Q: What does MACE-MPA-0 (machine-learned potential) give for Mo5RuGe2 (P-4m2)?
A: The second-order elastic constant C44 is 71.03 GPa, the ν_VRH is 0.373, the longitudinal wave velocity of the polycrystalline aggregate is 6.177 km/s, the polycrystalline shear wave velocity is 2.778 km/s and the Debye temperature ΘD from the average sound velocity is 377.4 K.

Task: estimate the DFT (PBEsol) result for Hf₄Rh₄Sb₃As (P-43m).
Answer: second-order elastic constant C44 73.58 GPa, ν_VRH 0.313, longitudinal wave velocity of the polycrystalline aggregate 4.764 km/s, polycrystalline shear wave velocity 2.484 km/s and Debye temperature ΘD from the average sound velocity 307.0 K

Task: estimate the PET-OMAD-S (machine-learned potential) result for Sn₅Ge₆C (P3m1).
Answer: second-order elastic constant C44 19.48 GPa, ν_VRH 0.343, Vickers hardness HV from an empirical formula 2.824 GPa, longitudinal wave velocity of the polycrystalline aggregate 3.728 km/s, polycrystalline shear wave velocity 1.824 km/s and Debye temperature ΘD from the average sound velocity 206.9 K

Q: What does DFT (PBEsol) give for CaLiGe (P6₃/mmc)?
A: The second-order elastic constant C44 is 28.06 GPa, the ν_VRH is 0.184, the longitudinal wave velocity of the polycrystalline aggregate is 5.205 km/s, the polycrystalline shear wave velocity is 3.239 km/s and the Debye temperature ΘD from the average sound velocity is 385.4 K.

Q: What does PET-OMat-S (machine-learned potential) give for Ni₂RhAl₄ (R-3m)?
A: The second-order elastic constant C44 is 84.67 GPa, the ν_VRH is 0.242, the longitudinal wave velocity of the polycrystalline aggregate is 6.687 km/s, the polycrystalline shear wave velocity is 3.901 km/s and the Debye temperature ΘD from the average sound velocity is 537.4 K.

Q: What does SevenNet-0 (machine-learned potential) give for Cu₂Cr₃VS₈ (R-3m)?
A: The second-order elastic constant C44 is 31.15 GPa, the ν_VRH is 0.345, the longitudinal wave velocity of the polycrystalline aggregate is 5.847 km/s, the polycrystalline shear wave velocity is 2.846 km/s and the Debye temperature ΘD from the average sound velocity is 369.4 K.

Task: estimate the MACE-MPA-0 (machine-learned potential) result for NbTi₂O₆ (P-31m).
Answer: second-order elastic constant C44 93.09 GPa, ν_VRH 0.311, longitudinal wave velocity of the polycrystalline aggregate 8.045 km/s, polycrystalline shear wave velocity 4.212 km/s and Debye temperature ΘD from the average sound velocity 629.0 K

Task: estimate the SevenNet-l3i5 (machine-learned potential) result for Hf₄C₃ (R-3m).
Answer: second-order elastic constant C44 92.78 GPa, ν_VRH 0.272, longitudinal wave velocity of the polycrystalline aggregate 5.359 km/s, polycrystalline shear wave velocity 2.999 km/s and Debye temperature ΘD from the average sound velocity 409.8 K

Task: estimate the DFT (PBEsol) result for Mg₅CuNi₂O₈ (P4/mmm) (remark: doubtful).
Answer: second-order elastic constant C44 103.7 GPa, ν_VRH 0.254, longitudinal wave velocity of the polycrystalline aggregate 7.955 km/s, polycrystalline shear wave velocity 4.571 km/s and Debye temperature ΘD from the average sound velocity 722.6 K

Q: What does MACE-MPA-0 (machine-learned potential) give for TiCo2Al5 (I4/mmm)?
A: The second-order elastic constant C44 is 96.35 GPa, the ν_VRH is 0.224, the longitudinal wave velocity of the polycrystalline aggregate is 7.259 km/s, the polycrystalline shear wave velocity is 4.330 km/s and the Debye temperature ΘD from the average sound velocity is 595.3 K.

Q: What does PET-MAD-S 1.6 (machine-learned potential) give for SrTiH₄ (R-3m)?
A: The second-order elastic constant C44 is 52.88 GPa, the ν_VRH is 0.223, the longitudinal wave velocity of the polycrystalline aggregate is 5.889 km/s, the polycrystalline shear wave velocity is 3.515 km/s and the Debye temperature ΘD from the average sound velocity is 525.7 K.

Task: estimate the PET-MAD-S 1.6 (machine-learned potential) result for In5GaAlAs7 (R3m).
Answer: second-order elastic constant C44 42.69 GPa, ν_VRH 0.313, longitudinal wave velocity of the polycrystalline aggregate 4.040 km/s, polycrystalline shear wave velocity 2.107 km/s and Debye temperature ΘD from the average sound velocity 251.6 K

Task: estimate the MACE-MPA-0 (machine-learned potential) result for BaScIn₂O₆ (R-3).
Answer: second-order elastic constant C44 22.23 GPa, ν_VRH 0.324, longitudinal wave velocity of the polycrystalline aggregate 4.921 km/s, polycrystalline shear wave velocity 2.512 km/s and Debye temperature ΘD from the average sound velocity 331.2 K

Q: What does r2SCAN meta-GGA give for ordered W₀.₆₂₅Mo₀.₃₇₅ (P4/mmm)?
A: The second-order elastic constant C44 is 136.2 GPa, the ν_VRH is 0.285, the longitudinal wave velocity of the polycrystalline aggregate is 5.643 km/s, the polycrystalline shear wave velocity is 3.093 km/s and the Debye temperature ΘD from the average sound velocity is 409.1 K.

Task: estimate the SevenNet-0 (machine-learned potential) result for Ba₆Cu₅O₁₅ (R32).
Answer: second-order elastic constant C44 4.72 GPa and ν_VRH 0.413

Q: What does PET-OMAD-S (machine-learned potential) give for Mg4CuGa (I422)?
A: The second-order elastic constant C44 is 28.38 GPa, the ν_VRH is 0.315, the longitudinal wave velocity of the polycrystalline aggregate is 4.876 km/s, the polycrystalline shear wave velocity is 2.535 km/s and the Debye temperature ΘD from the average sound velocity is 318.1 K.